Simulation summary

Calculations on CNH(ads) → CN(ads) + H(ads) on the Mo(321) surface with RPBE//rev-vdW-DF2 (remark: not checked against measurements) yield a reaction energy (each species adsorbed separately) of -0.77 eV.
Calculations on polar orthorhombic Hf0.5Zr0.5O2 (space group Pca2_1) with 6.25% of the cations replaced by La and 6.25% by P (zero stress, single Hf14Zr14La2P2O64 SQS, single domain, axis 1 ∥ long axis, axis 3 ∥ P (fluorite reference)) with r2SCAN+rVV10 (remark: not checked against measurements; the polar phase is strongly distorted; a more distorted form of the stress-free polar phase is lower; functionals disagree widely) yield a piezoelectric constant d33,f of a clamped film (along c) of -5.73 pm/V.
Calculations on the gas-phase reaction SiH3(OiPr) → SiH3(OH) + propene with PBE0-D3(BJ) (remark: not checked against measurements) yield a reaction enthalpy at 298 K of 70.0 kJ/mol and a reaction entropy at 298 K and 1 bar of 163 J/(mol K).
With r2SCAN+rVV10, we obtain for a C atom (bonded to F and 2 C, and to Zn of the surface) of intact adsorbed hexafluorobutadiene on clean amorphous InGaZnO4 surface (areal coverage of 0.86 per square nanometer) (remark: one small patch, and a learned potential made the glass; a bond of the surface opens) a bond length C-F of 1.48 Å, a shortest bond length C-C of 1.51 Å, a longest bond length C-C of 1.52 Å, a bond length C-Zn (to the surface) of 1.99 Å and a height above the adsorbate-free surface's top heavy atom of -1.1 Å.
With r2SCAN+rVV10, we obtain for TiCl4 adsorbed on hydroxylated α-Al2O3(0001), with 15.3 bridging OH per nm² (coverage 0.73 per nm², intact) (remark: not checked against measurements) an adsorption energy (negative if bound) of -1.30 eV.
Calculations on the reaction MoCl5 → MoCl4* + Cl* at a full inhibitor layer of trimethoxy(propyl)silane (bound by Si(nPr)(OMe)3 → SiC6H15O3* + ½ H2; 1.9 per nm²) on bare Ru(0001) (1.57 nm² cell) with rev-vdW-DF2//r2SCAN+rVV10 (remark: not checked against measurements; an unconfirmed saddle; the inhibitors move aside, over an unknown barrier) yield a transition-state energy (relative to the separated reactants) of -3.61 eV and a shift of the transition-state energy by the inhibitor (inhibited less uninhibited surface, each at its best site) of 1.47 eV.
With CCSD(T)//ωB97X-D3(BJ), we obtain for the ScCl2 + I⁺ + 2e⁻ channel in the electron ionization of gas-phase ScCl2I (remark: not checked against measurements; includes a large, rough spin-orbit shift) a thermochemical threshold energy at 0 K of 14.19 eV.
Calculations on the Zr(OH)3-NHZr(OH)3 + H3PO4 reaction in water (Zr–N cleavage, cluster model of an oxidized Zr nitride surface) (extra explicit waters: 3, etchant: 1 M, path: new group binds to the metal first) with ωB97M-V/C-PCM//B3LYP-D4 (remark: this method missed its lab check; no saddle was found, so a constrained structure stands in for it; includes the metal's uptake of water; the metal may hold too few waters; forms with a further bridge, which can be much lower, were left out) yield a Gibbs energy of the second transition state relative to the separated reactants (Zr-N breaks, 25 °C) of -157.4 kJ/mol.